r2SCAN meta-GGA run on Ni3Si2 (Pnma) finished: imaginary part of the dielectric constant due to interband transitions at 3 eV = 9.1, imaginary part of the dielectric constant due to interband transitions at 5 eV = 11
r²SCAN+rVV10 run on C₁₈H₁₂AuS₁₂ (P-1, triclinic) finished: stiffness matrix element C24 = -1.0 GPa, stiffness matrix element C25 = -1.2 GPa, stiffness matrix element C26 = -0.1 GPa, stiffness matrix element C34 = 16.6 GPa, stiffness matrix element C35 = -8.2 GPa, stiffness matrix element C36 = -3.7 GPa
r²SCAN+rVV10 run on rock-salt TlBr finished: heat of formation = -0.92 eV atom⁻¹; vs measured: TlBr (Pm-3m): formation enthalpy = -173.2 kJ/mol (298.15 K)
r²SCAN+rVV10 run on Tl2AgScCl6 (I4/m) finished: average volume per atom = 26.1 Å³/atom